Computed values

Formula & Symmetry & System & experiment & Functional & Remark & Result \\
\hline
Mg2ZnS2Se & Cm & - & - & PET-MAD-S 1.6 (machine-learned potential) & without LO-TO splitting & highest Γ-point phonon frequency 352 cm⁻¹ \\
Sc5AlN6 & C2/m & -1% biaxial strain parallel to (001) & - & DFT (PBEsol) & - & volume per atom 11 Å³ per atom \\
TiRu3O8 & P2/m & -2% biaxial strain in the (001) plane & - & DFT (PBEsol) & - & unit-cell parameter a 4.435 Å; cell length b 2.990 Å; cell parameter along the c axis 9.260 Å; ρ 6.479 g/cc; mean NN distance 1.935 Å; shortest O nearest-neighbour distance 1.914 Å \\
Li2MnCu2O4 & Cmcm & - & - & PBE+U & - & magnetic moment 0.3 μ_B/atom \\
SnGe4Si & P2_1 & - & - & MACE-MPA-0 (machine-learned potential) & - & softest optical mode frequency at q = 0 (negative if unstable) 67.03 cm⁻¹ \\
Al4N3Sb & P3m1 & - & - & DFT-LDA & doubtful: the cells may differ in a second way, such as a distortion that only some of them made, so their differences needn't come from the stated change & electronic DOS in a window of about ±0.4 eV centered on the Fermi energy 0.119 states/eV per atom \\
PdPt3Ge2Si2 & Pm & - & - & MACE-MPA-0 (machine-learned potential) & - & bulk modulus 154 GPa \\
NaBiSe2 & R-3m & - & - & PBE+D3(BJ) & - & C33 53.26 GPa; C44 27.39 GPa; VRH Poisson's ratio 0.248; polycrystalline longitudinal elastic wave velocity v_l 3.415 km s⁻¹; transverse acoustic velocity v_T in polycrystalline form 1.976 km s⁻¹; Θ_D (elastic) 220.2 K \\
rhombohedral KNbO3 & R3m & -1% biaxial strain in the (0001) plane & - & SCAN & - & total energy per atom referenced to zero strain 2.635 meV atom⁻¹; mean biaxial stress (tension positive) -3.032 GPa \\
Ge2SSe3 & C2 & - & - & SevenNet-0 (machine-learned potential) & - & bulk modulus 15 GPa \\
SnGe2SiO8 & Immm & - & - & HSE06@PBE & - & theoretical bandgap energy 3.7 eV \\
InCuO & C2/c & at 2.5 GPa & - & rev-vdW-DF2 & - & electronic DOS in a window of about ±0.4 eV centered on the Fermi energy 0.206 states/eV per atom \\
cubic perovskite lead metastannate & Pm-3m & under 3 GPa & - & MS2 & - & m_e* 0.26 mₑ \\
Ag5Cl4Br & I4/mmm & - & - & DFT (PBE) & - & harmonic mean of the directional hole effective masses 0.587 mₑ \\
LiAgCl2 & R-3m & - & - & PBE+D3 & - & m_e* 0.54 mₑ \\
Ni3GeSi2 & P21/m & +2% biaxial strain in the (001) plane, other dimensions held & - & DFT (PBEsol) & - & theoretical bandgap energy 0.0 eV \\
MgCdSe2 & P3m1 & P3m1 order with 38% unlike pairs & - & DFT (PBE) & - & ρ 4.315 g/cc; mean NN distance 2.623 Å; unit-cell parameter a 4.318 Å; cell parameter along the c axis 28.09 Å \\
CuIn2Al3O8 & Cm & -1.5% biaxial strain in the (001) plane, other dimensions held & - & DFT-LDA & - & electronic DOS in a window of about ±0.4 eV centered on the Fermi energy 0.097 states/eV per atom; total energy per atom referenced to zero strain 6.918 meV atom⁻¹; mean biaxial stress (tension positive) -6.660 GPa \\
Sc3YN & Pm-3m & - & - & DFT (PBE) & without LO-TO splitting & highest Γ-point phonon frequency 272 cm⁻¹ \\
AgPb3 & I4/mmm & +0.75% biaxial strain parallel to (100) & - & DFT (PBEsol) & - & theoretical bandgap energy 0.0 eV \\
AuCuSn2 & P-3m1 & - & - & RPBE & - & ΔE_f 0.0 eV per atom \\
In2Ga5As2Sb5 & Cm & -0.5% biaxial strain parallel to (100) & - & DFT (PBEsol) & - & longest Ga bond length in the first coordination shell 2.658 Å; out-of-plane strain normal to (100) 0.336 % \\
Li2PtH4 & I4/mmm & - & - & MACE-MPA-0 (machine-learned potential) & - & C44 11.05 GPa; VRH Poisson's ratio 0.292; polycrystalline longitudinal elastic wave velocity v_l 3.582 km s⁻¹; transverse acoustic velocity v_T in polycrystalline form 1.941 km s⁻¹; Θ_D (elastic) 299.7 K \\
face-centered cubic gold & - & - & bulk modulus = 173.2 GPa (fcc, 293 K) & DFT (PBE) & - & bulk modulus 139 GPa \\